Calculations on in-plane migration of the B interstitial along the Σ3 (112)[1-10] symmetric tilt boundary of CsCl-structure RhAl with DFT-PBEsol (remark: not checked against measurements) yield an E_seg relative to the same defect in bulk RhAl (negative = bound) of -2.22 eV.